First-principles data

Formula & Space group & System & Functional & Remark & Result \\
\hline
Si4Ge3Sn & Pmm2 & +4.5% biaxial strain in the (010) plane, other dimensions held & DFT (r2SCAN) & - & elastic strain energy 49.91 meV/atom; mean in-plane stress (negative in compression) 7.215 GPa \\
C5H4N2O3S2 & P-1 & -3.6% biaxial strain in the (001) plane, other dimensions held & rVV10 & - & elastic strain energy 8.114 meV/atom; mean in-plane stress (negative in compression) -3.745 GPa \\
Mg3P2 (magnesium phosphide) & C2/m & -2.4% biaxial strain in the (001) plane, other dimensions held & mBEEF & - & elastic strain energy 12.27 meV/atom; mean in-plane stress (negative in compression) -4.329 GPa \\
Sr4SeTe3 & Cmmm & +1.2% uniaxial strain along [100] & PET-MAD-S 1.6 (machine-learned potential) & - & elastic strain energy 0.808 meV/atom; longitudinal stress in uniaxial tension (+) or compression (−) 0.603 GPa \\
rhombohedral KNbO3 & R3m & -4.5% biaxial strain in the (11-20) plane & WC & - & elastic strain energy 57.90 meV/atom; mean in-plane stress (negative in compression) -17.73 GPa \\
Mg2ZnAs2 (magnesium zinc arsenide) & Ibam & +1.5% uniaxial strain along [001] & PET-OMAD-S (machine-learned potential) & - & elastic strain energy 0.745 meV/atom; longitudinal stress in uniaxial tension (+) or compression (−) 0.831 GPa \\
intermetallic Sr4AuZn3 & Pmm2 & -3% biaxial strain in the (001) plane & hybrid DFT (HSE06) & doubtful & elastic strain energy 7.372 meV/atom \\
graphite (C) & P63/mmc & +1.5% uniaxial strain along [1-100] & rVV10 & - & elastic strain energy 6.072 meV/atom; longitudinal stress in uniaxial tension (+) or compression (−) 14.72 GPa \\
Al2Ti2O7 & C2/c & +2.25% uniaxial strain along [001] & DFT-PBEsol & - & elastic strain energy 1.348 meV/atom; longitudinal stress in uniaxial tension (+) or compression (−) 0.585 GPa \\
Sc3InAl2N6 (scandium indium aluminum nitride) & Amm2 & +2.4% uniaxial strain along [010] & DFT-PBEsol & - & elastic strain energy 4.903 meV/atom; longitudinal stress in uniaxial tension (+) or compression (−) 6.303 GPa \\
intermetallic Ta2Co & I4/mcm & -1% biaxial strain in the (110) plane & DFT-PBEsol & - & elastic strain energy 3.241 meV/atom; mean in-plane stress (negative in compression) -3.377 GPa \\
Ga3In3PAs5 & R3 & +1% uniaxial strain along [0001] & MACE-MPA-0 (machine-learned potential) & - & elastic strain energy 0.853 meV/atom; longitudinal stress in uniaxial tension (+) or compression (−) 1.039 GPa \\
A15 Nb3Sn & Pm-3n & +2% biaxial strain in the (001) plane & MACE-MPA-0 (machine-learned potential) & - & elastic strain energy 11.99 meV/atom; mean in-plane stress (negative in compression) 5.065 GPa \\
LaAg5Se4 (lanthanum silver selenide) & C2/m & +1.6% biaxial strain in the (100) plane & MACE-MPA-0 (machine-learned potential) & - & elastic strain energy 1.937 meV/atom; mean in-plane stress (negative in compression) 0.768 GPa \\
Mn3AlB4 (manganese aluminum boride) & Pmmm & -2% biaxial strain in the (001) plane & DFT-PBEsol & - & elastic strain energy 12.14 meV/atom; mean in-plane stress (negative in compression) -11.88 GPa \\
Mn2B (manganese boride) & Fddd & +1.2% shear strain between [001] and [100] & PET-MAD-S 1.6 (machine-learned potential) & - & elastic strain energy 0.648 meV/atom; τ_shear 2.034 GPa \\
Sr2Au3AlGe4 (strontium gold aluminum germanide) & P-4m2 & -0.8% uniaxial strain along [001] & SevenNet-0 (machine-learned potential) & - & elastic strain energy 0.167 meV/atom; longitudinal stress in uniaxial tension (+) or compression (−) -0.305 GPa \\
intermetallic Pt3AuPd2Cu6 & I4mm & -1.5% biaxial strain in the (100) plane & PET-OMat-S (machine-learned potential) & - & elastic strain energy 3.991 meV/atom; mean in-plane stress (negative in compression) -3.197 GPa \\
Co2CrGe Heusler alloy & - & -4.5% biaxial strain in the (110) plane, other dimensions held & DFT-PBEsol & doubtful & elastic strain energy 91.03 meV/atom \\
Ta2O5 & C2/m & +2.4% uniaxial strain along [100], other dimensions held & SevenNet-l3i5 (machine-learned potential) & - & elastic strain energy 5.227 meV/atom; longitudinal stress in uniaxial tension (+) or compression (−) 3.722 GPa \\
inverse perovskite Ba3GeO & Pnma & +1.2% shear strain between [001] and [100] & DFT (r2SCAN) & - & elastic strain energy 0.321 meV/atom; τ_shear 0.272 GPa \\
GaSbO4 & C2/m & +0.75% shear strain between [010] and [001] & DFT-PBEsol & - & elastic strain energy 0.121 meV/atom; τ_shear 0.328 GPa \\
wolframite InTaO4 & P2/c & +0.75% shear strain between [100] and [010] & MACE-MPA-0 (machine-learned potential) & - & elastic strain energy 0.113 meV/atom; τ_shear 0.383 GPa \\
ZnWO4 (zinc tungsten oxide) & P2/c & +2% biaxial strain in the (010) plane, other dimensions held & PET-MAD-S 1.6+D3(BJ) (machine-learned potential) & - & elastic strain energy 9.772 meV/atom; mean in-plane stress (negative in compression) 6.883 GPa \\
URuB4 (uranium ruthenium boride) & Cmmm & +3% uniaxial strain along [001] & MACE-MPA-0 (machine-learned potential) & - & elastic strain energy 10.54 meV/atom; longitudinal stress in uniaxial tension (+) or compression (−) 11.90 GPa \\
anti-CdI2-type Ti2O & P-3m1 & +6.75% shear strain between [0001] and [1-100] & PET-MAD-S 1.6 (machine-learned potential) & - & elastic strain energy 18.53 meV/atom; τ_shear 6.639 GPa \\
Nb12WO33 & C2 & -1% biaxial strain in the (100) plane & DFT-PBEsol & - & elastic strain energy 2.356 meV/atom; mean in-plane stress (negative in compression) -2.510 GPa \\
intermetallic TiRuRhAl & F-43m & +1.2% biaxial strain in the (110) plane & hybrid DFT (HSE06) & - & elastic strain energy 5.045 meV/atom; mean in-plane stress (negative in compression) 5.460 GPa \\
ilmenite CdSnO3 & R-3 & -1.2% uniaxial strain along [1-100] & DFT (r2SCAN) & - & elastic strain energy 1.051 meV/atom; longitudinal stress in uniaxial tension (+) or compression (−) -2.143 GPa \\
Cs4RbCuSb2 (cesium rubidium copper antimonide) & R-3m & +2% uniaxial strain along [1-100], other dimensions held & PET-MAD-S 1.6 (machine-learned potential) & - & elastic strain energy 1.338 meV/atom; longitudinal stress in uniaxial tension (+) or compression (−) 0.464 GPa \\
Y5PAs4 & Immm & +0.8% biaxial strain in the (001) plane & PET-OMat-S (machine-learned potential) & - & elastic strain energy 1.468 meV/atom; mean in-plane stress (negative in compression) 1.193 GPa \\
WMo2ReS8 & - & sheet, +2% uniaxial strain along a shortest lattice vector & PET-MAD-S 1.6 (machine-learned potential) & - & elastic strain energy 4.217 meV/atom; 2D uniaxial stress σ (positive in tension) 2.238 N/m \\